Calculated properties

clean (0001) surface of β-Si₃N₄, O atom (bonded to C; O-C 1.13 Å) of intact adsorbed Mo(CO)6, adsorbed at an areal density of 0.67/nm²; r2SCAN+rVV10 (remark: the surface is metastable, as it has a lower form; at best metastable, as a reacted form is lower); height h above the top non-H atom of the adsorbate-free slab 3.7 Å
Si(100)-(2×1):H with H–Si–Si–H dimers, Cl atom (bonded to Mo; Cl-Mo 2.27 Å) of intact adsorbed MoOCl4, adsorbed at an areal density of 0.85/nm²; r2SCAN+rVV10 (remark: partly dissociated, with a bond stretched by over 18%; at best metastable, as a reacted form is lower; a bond of the surface opens); height h above the top non-H atom of the adsorbate-free slab 4.3 Å
hydroxylated α-Al2O3(0001), with 15.3 bridging OH per nm², Al atom (in C2H5Al; bonded to C, and to 3 O of the surface) of the adsorbed product of the step O-H* + O-AlEt2* → (O)2AlEt* + C2H6 (earlier: AlEt3 monomer binds at O-H and loses Et as C2H6), coverage 0.73 per nm²; r2SCAN+rVV10 (remark: the product may have lower forms); height h above the top non-H atom of the adsorbate-free slab 0.7 Å
bare NiSi(010), in the setting Pnma, whose b is the shortest axis, N atom (in C6H18N3Sn; bonded to 2 C and Sn, and to Si of the surface; N-C 1.49 Å, N-Sn 2.30 Å, N-surface Si 1.89 Å) of reacted Sn(NMe2)4 (split into C6H18N3Sn (on Ni and Si) and C2H6N (on Si)), coverage 0.44 per nm²; r2SCAN+rVV10 (remark: the thin slab distorts; the surface is metastable, as it has a lower form; other products may be lower); height h above the top non-H atom of the adsorbate-free slab 1.9 Å
sphalerite-type ZnS(110) with one H₂S for each top-layer Zn, one third of them dissociated into SH and H, F atom (in F5W; bonded to W; F-W 1.86 Å; one of 4 alike) of the adsorbed product of the step S-H* + WF6 → S-WF5* + HF, adsorbed at an areal density of 0.82/nm²; r2SCAN+rVV10 (remark: the surface is metastable, as it has a lower form; the product may have lower forms); height h above the top non-H atom of the adsorbate-free slab 2.4 Å
bare Ge(100), with buckled dimers (p(2×2)), Hf atom (in C6H18HfN3; bonded to 2 N and 2 H, and to 2 Ge of the surface) of the adsorbed product of the step Hf(NMe2)3* → Hf(NMe2)2* + NMe2* (earlier: Hf(NMe2)4 dissociates at its bond to NMe2), coverage 0.78 per nm²; r2SCAN+rVV10 (remark: the product may have lower forms); height h above the top non-H atom of the adsorbate-free slab 0.8 Å
(001) facet of monoclinic-phase HfO₂, fluorinated to 7.6 bridging F per nm², C atom (bonded to 3 F and C; C-F 1.31 to 1.42 Å, C-C 1.55 Å) of intact adsorbed hexafluoroacetylacetone (enol), adsorbed at an areal density of 0.95/nm²; r2SCAN+rVV10 (remark: one of several forms of this termination; the surface is metastable, as it has a lower form; at best metastable, as a reacted form is lower); height h above the top non-H atom of the adsorbate-free slab 1.9 Å